Computed values

hybrid DFT (HSE06) gives Pca2_1 HfO2:(Gd,Ge) with 12.5% Gd and 6.25% Ge on the cation sublattice and 3.12% charge-compensating V_O on the O sublattice (cell and ions relaxed to zero stress, single Hf26Gd4Ge2O62 SQS cell, single-domain state, 1 along the long axis, 3 along P measured from the fluorite phase) (remark: not checked against measurements) a piezoelectric coefficient d33 of -1.1 pm/V, a piezoelectric coefficient d31 of -0.5 pm/V, a piezoelectric coefficient d32 of -1.2 pm/V, a piezoelectric coefficient d15 of 2.6 pm/V, a piezoelectric coefficient d24 of 14.2 pm/V and an effective piezoelectric coefficient d33,f of a clamped film along c of -1.65 pm/V.

hybrid DFT (HSE06) predicts that Cr-doped polar orthorhombic ZrO2 (Pca2₁) with Cr on 18.8% of cation sites and charge-compensating vacancies on 4.69% of O sites (cell and ions relaxed to zero stress, single Zr26Cr6O61 SQS cell, single-domain state, 1 along the long axis, 3 along P measured from the fluorite phase) (remark: not checked against measurements; the polar phase is strongly distorted) has a piezoelectric coefficient d33 of -7.9 pm/V, a piezoelectric coefficient d31 of -4.0 pm/V, a piezoelectric coefficient d32 of -2.0 pm/V, a piezoelectric coefficient d15 of -2.8 pm/V, a piezoelectric coefficient d24 of 2.0 pm/V and an effective piezoelectric coefficient d33,f of a clamped film along c of -8.50 pm/V.

r2SCAN+rVV10 predicts that polar orthorhombic (Pca21) ZrO2 with Y on 6.25% of the cation sites and F on 3.12% of the anion sites (cell and ions relaxed to zero stress, single Zr30Y2O62F2 SQS cell, single-domain state, 1 along the long axis, 3 along P measured from the fluorite phase) (remark: not checked against measurements) has a piezoelectric coefficient d33 of -2.6 pm/V, a piezoelectric coefficient d31 of -2.3 pm/V, a piezoelectric coefficient d32 of -3.0 pm/V, a piezoelectric coefficient d15 of -2.9 pm/V, a piezoelectric coefficient d24 of 8.3 pm/V and an effective piezoelectric coefficient d33,f of a clamped film along c of -4.28 pm/V.

r2SCAN+rVV10 gives wurtzite GaN alloyed with Be and Ge at 8.33% and 8.33% of the cation sites, respectively (σ = 0, monodomain, single SQS configuration, Ga40Be4Ge4N48) (remark: this method missed its lab check) a piezoelectric coefficient d33 of 2.3 pm/V, a piezoelectric coefficient d31 of -1.2 pm/V, a piezoelectric coefficient d15 of -2.7 pm/V and an effective piezoelectric coefficient d33,f of a clamped film along c of 1.68 pm/V.

hybrid DFT (HSE06) predicts that cation-deficient wurtzite Al0.75Sc0.25N with 2.08% of cation sites vacant to compensate Si on 6.25% of cation sites (σ = 0, monodomain, single SQS configuration, Al32Sc12Si3N48) (remark: the same calculation in r2SCAN+rVV10 missed its lab check) has a piezoelectric coefficient d33 of 14.1 pm/V, a piezoelectric coefficient d31 of -4.8 pm/V, a piezoelectric coefficient d15 of -2.6 pm/V and an effective piezoelectric coefficient d33,f of a clamped film along c of 9.31 pm/V.

r2SCAN+rVV10 predicts that Yb-doped polar orthorhombic Hf0.5Zr0.5O2 (Pca2₁) with Yb on 18.8% of cation sites and charge-compensating vacancies on 4.69% of O sites (cell and ions relaxed to zero stress, single Hf13Zr13Yb6O61 SQS cell, single-domain state, 1 along the long axis, 3 along P measured from the fluorite phase) (remark: not checked against measurements; the polar phase is strongly distorted) has a piezoelectric coefficient d33 of -1.0 pm/V, a piezoelectric coefficient d31 of 1.6 pm/V, a piezoelectric coefficient d32 of -2.0 pm/V, a piezoelectric coefficient d15 of 3.6 pm/V, a piezoelectric coefficient d24 of 10.8 pm/V and an effective piezoelectric coefficient d33,f of a clamped film along c of -1.25 pm/V.

hybrid DFT (HSE06) gives wurtzite Al0.67Sc0.33N with Ge on 6.25% of the cation sites and compensating vacancies on 2.08% of the cation sites (stress-free, one quasi-random Al28Sc16Ge3N48 cell, single domain) (remark: the same calculation in r2SCAN+rVV10 missed its lab check) a piezoelectric coefficient d33 of 21.4 pm/V, a piezoelectric coefficient d31 of -7.2 pm/V, a piezoelectric coefficient d15 of -2.4 pm/V and an effective piezoelectric coefficient d33,f of a clamped film along c of 12.66 pm/V.

DFT (LDA) predicts that Be-doped polar orthorhombic Hf0.5Zr0.5O2 (Pca2₁) with Be on 3.12% of cation sites and charge-compensating vacancies on 1.56% of O sites (cell and ions relaxed to zero stress, single Zr16Hf15BeO63 SQS cell, single-domain state, 1 along the long axis, 3 along P measured from the fluorite phase) (remark: not checked against measurements) has a piezoelectric coefficient d33 of -3.0 pm/V, a piezoelectric coefficient d31 of -0.7 pm/V, a piezoelectric coefficient d32 of -2.6 pm/V, a piezoelectric coefficient d15 of -1.7 pm/V, a piezoelectric coefficient d24 of 8.8 pm/V and an effective piezoelectric coefficient d33,f of a clamped film along c of -4.13 pm/V.

DFT (LDA) predicts that polar orthorhombic (Pca21) Hf0.5Zr0.5O2 (stress-free, one quasi-random Hf16Zr16O64 cell, single domain, axis 1 the long one and 3 along the polarization as counted from fluorite) (remark: not checked against measurements) has a piezoelectric coefficient d33 of -3.0 pm/V, a piezoelectric coefficient d31 of -1.1 pm/V, a piezoelectric coefficient d32 of -2.3 pm/V, a piezoelectric coefficient d15 of -1.8 pm/V, a piezoelectric coefficient d24 of 8.1 pm/V and an effective piezoelectric coefficient d33,f of a clamped film along c of -4.16 pm/V.

DFT (r2SCAN) gives wurtzite Al0.75Sc0.25N co-doped with Si on 4.17% of cation sites and C on 4.17% of anion sites (σ = 0, monodomain, single SQS configuration, Al34Sc12Si2C2N46) (remark: the same calculation in r2SCAN+rVV10 missed its lab check) a piezoelectric coefficient d33 of 15.2 pm/V, a piezoelectric coefficient d31 of -5.5 pm/V, a piezoelectric coefficient d15 of -2.2 pm/V and an effective piezoelectric coefficient d33,f of a clamped film along c of 9.52 pm/V.

DFT (r2SCAN) gives wurtzite GaN alloyed with Ca and Si at 25% and 25% of the cation sites, respectively (σ = 0, monodomain, single SQS configuration, Ga24Ca12Si12N48) (remark: the same calculation in r2SCAN+rVV10 missed its lab check) a piezoelectric coefficient d33 of 7.0 pm/V, a piezoelectric coefficient d31 of -2.9 pm/V, a piezoelectric coefficient d15 of -2.6 pm/V and an effective piezoelectric coefficient d33,f of a clamped film along c of 4.70 pm/V.

r2SCAN+rVV10 gives wurtzite AlN alloyed with Mg and Sn at 8.33% and 8.33% of the cation sites, respectively (σ = 0, monodomain, single SQS configuration, Al40Mg4Sn4N48) (remark: this method missed its lab check) a piezoelectric coefficient d33 of 6.6 pm/V, a piezoelectric coefficient d31 of -2.7 pm/V, a piezoelectric coefficient d15 of -3.3 pm/V and an effective piezoelectric coefficient d33,f of a clamped film along c of 4.87 pm/V.

r2SCAN+rVV10 predicts that Pb-doped polar orthorhombic HfO2 (Pca2₁) with Pb on 6.25% of cation sites and charge-compensating vacancies on 3.12% of O sites (cell and ions relaxed to zero stress, single Hf30Pb2O62 SQS cell, single-domain state, 1 along the long axis, 3 along P measured from the fluorite phase) (remark: not checked against measurements) has a piezoelectric coefficient d33 of -1.8 pm/V, a piezoelectric coefficient d31 of -3.0 pm/V, a piezoelectric coefficient d32 of -2.9 pm/V, a piezoelectric coefficient d15 of -2.8 pm/V, a piezoelectric coefficient d24 of 5.9 pm/V and an effective piezoelectric coefficient d33,f of a clamped film along c of -3.59 pm/V.

r2SCAN+rVV10 gives wurtzite-structure Al0.75Sc0.25N with 16.7% of its cation sites occupied by Ga (σ = 0, monodomain, single SQS configuration, Al28Sc12Ga8N48) (remark: this method missed its lab check) a piezoelectric coefficient d33 of 12.4 pm/V, a piezoelectric coefficient d31 of -4.8 pm/V, a piezoelectric coefficient d15 of -2.8 pm/V and an effective piezoelectric coefficient d33,f of a clamped film along c of 7.77 pm/V.

DFT (r2SCAN) predicts that wurtzite Al0.83Sc0.17N doped with O (12.5% of anion sites), charge-compensated by cation vacancies (4.17% of cation sites) (σ = 0, monodomain, single SQS configuration, Al38Sc8N42O6) (remark: the same calculation in r2SCAN+rVV10 missed its lab check) has a piezoelectric coefficient d33 of 14.0 pm/V, a piezoelectric coefficient d31 of -5.4 pm/V, a piezoelectric coefficient d15 of -2.6 pm/V and an effective piezoelectric coefficient d33,f of a clamped film along c of 8.78 pm/V.

r2SCAN+rVV10 gives polar orthorhombic (Pca21) ZrO2 with Y on 6.25% of the cation sites and compensating vacancies on 1.56% of the O sites (stress-free, one quasi-random Zr30Y2O63 cell, single domain, axis 1 the long one and 3 along the polarization as counted from fluorite) (remark: not checked against measurements) a piezoelectric coefficient d33 of -2.6 pm/V, a piezoelectric coefficient d31 of -1.3 pm/V, a piezoelectric coefficient d32 of -3.4 pm/V, a piezoelectric coefficient d15 of -2.3 pm/V, a piezoelectric coefficient d24 of 8.7 pm/V and an effective piezoelectric coefficient d33,f of a clamped film along c of -4.12 pm/V.